First-principles data

r²SCAN gives a Ba<sub>3</sub>Al<sub>2</sub>Si<sub>3</sub>(0 1 0) slab in Cmcm, #63 (remark: on (010), C next to Ba, H to Ba and Si) a barrier to splitting adsorbed CH4 in r2SCAN of 1.14 eV, a barrier to splitting gaseous CH4 in r2SCAN of 1.015 eV, an energy of CH4's fragments side by side in r2SCAN of 0.42 eV and a transition-state energy for splitting CH4 in r2SCAN of 1.01 eV.
r²SCAN gives a Ga<sub>5</sub>As<sub>3</sub>Te<sub>3</sub>(0 1 0) slab in Pmm2, #25 (remark: on the GaTe side of (010), next to Ga) a barrier to splitting adsorbed CH4 in r2SCAN of 1.67 eV, a barrier to splitting gaseous CH4 in r2SCAN of 1.568 eV and a transition-state energy for splitting CH4 in r2SCAN of 1.57 eV.
r²SCAN gives a Ca<sub>2</sub>Ga<sub>2</sub>O<sub>5</sub>(0 1 0) slab in Ima2, #46 (remark: on (010), C next to Ga, H to Ca and O) a barrier to splitting adsorbed CH4 in r2SCAN of 1.07 eV, a barrier to splitting gaseous CH4 in r2SCAN of 0.829 eV and a transition-state energy for splitting CH4 in r2SCAN of 0.83 eV.
r²SCAN predicts that a SrNi<sub>4</sub>Sn<sub>2</sub>(1 0 0) slab in I4/mcm, #140 (remark: on (100), C next to Ni and Sr, H to Ni) has a barrier to splitting adsorbed CH4 in r2SCAN of 0.97 eV, a barrier to splitting gaseous CH4 in r2SCAN of 0.77 eV, an energy of CH4's fragments side by side in r2SCAN of 0.31 eV and a transition-state energy for splitting CH4 in r2SCAN of 0.77 eV.
r²SCAN gives the (0001) surface of Ca9Ge5 in P63/m (remark: on (0001), C next to Ca, H to Ca and Ge) a barrier to splitting adsorbed CH4 in r2SCAN of 0.98 eV, a barrier to splitting gaseous CH4 in r2SCAN of 0.839 eV and a transition-state energy for splitting CH4 in r2SCAN of 0.84 eV.
r²SCAN predicts that a Nd<sub>2</sub>Ru<sub>2</sub>O<sub>7</sub>(1 1 0) slab in Fd-3m, #227 (remark: on (110), C next to Ru, H to O and Ru) has a barrier to splitting adsorbed CH4 in r2SCAN of 0.85 eV, a barrier to splitting gaseous CH4 in r2SCAN of 0.67 eV and a transition-state energy for splitting CH4 in r2SCAN of 0.67 eV.
r²SCAN gives a Hf<sub>5</sub>Ge<sub>3</sub>(0001) slab in P6<sub>3</sub>/mcm, #193 (remark: on the Hf side of (0001), next to Hf) a barrier to splitting adsorbed CH4 in r2SCAN of 0.45 eV, a barrier to splitting gaseous CH4 in r2SCAN of 0.151 eV, an energy of CH4's fragments side by side in r2SCAN of -1.41 eV and a transition-state energy for splitting CH4 in r2SCAN of 0.15 eV.
r²SCAN gives a Cu<sub>2</sub>CdGeTe<sub>4</sub>(0 1 0) slab in Pmn2<sub>1</sub>, #31 (remark: on (010), next to Cu) a barrier to splitting adsorbed CH4 in r2SCAN of 2.34 eV, a barrier to splitting gaseous CH4 in r2SCAN of 2.27 eV and a transition-state energy for splitting CH4 in r2SCAN of 2.27 eV.
r²SCAN predicts that an ordered In<sub>0.75</sub>Ga<sub>0.25</sub>P(1 0 0) slab in P-43m, #215 (remark: on (100), C next to In, H to P) has a barrier to splitting adsorbed CH4 in r2SCAN of 1.71 eV, a barrier to splitting gaseous CH4 in r2SCAN of 1.623 eV, an energy of CH4's fragments side by side in r2SCAN of -0.01 eV and a transition-state energy for splitting CH4 in r2SCAN of 1.62 eV.
r²SCAN gives the (101) surface of Pt3Ge in I4/mcm (remark: on (101), next to Pt) a barrier to splitting adsorbed CH4 in r2SCAN of 0.73 eV, a barrier to splitting gaseous CH4 in r2SCAN of 0.648 eV, an energy of CH4's fragments side by side in r2SCAN of -0.02 eV and a transition-state energy for splitting CH4 in r2SCAN of 0.65 eV.
r²SCAN predicts that a La<sub>3</sub>Cu<sub>3</sub>In(1 3 0) slab in Cmcm, #63 (remark: on (130), C next to La, H to Cu and La) has a barrier to splitting adsorbed CH4 in r2SCAN of 0.83 eV, a barrier to splitting gaseous CH4 in r2SCAN of 0.613 eV, an energy of CH4's fragments side by side in r2SCAN of -0.59 eV and a transition-state energy for splitting CH4 in r2SCAN of 0.61 eV.